At the HSE level, Cr1 Pt2 in Immm, no. 71 (remark: not the ground state; doubtful) shows a density of states within about 0.2 eV of the Fermi energy of 0.536 states/eV per atom, a mean carrier speed at the Fermi energy of 5.350 10⁵ m/s, a G_VRH of 138.2 GPa, an E_Hill of 356.2 GPa, a νH of 0.289 and a longitudinal wave velocity of the polycrystalline aggregate of 5.123 km/s.
At the r2SCAN0 level, Al7 As1 P2 Sb4 in R3m, no. 160 (on the lattice of Ga7P2AsSb4) shows a calculated lowest direct band-gap energy E_dir of 1.968 eV.
According to optB88-vdW, Cd1 K2 S4 Sn1 in I-4, no. 82 (at 2 GPa) has a calculated lowest direct band-gap energy E_dir of 1.732 eV.
According to HSE03, Al3 Bi2 Ga1 P2 in R3m, no. 160 (-0.75% biaxial strain in the (0001) plane) has an atomic volume of 25.6 Å³/atom.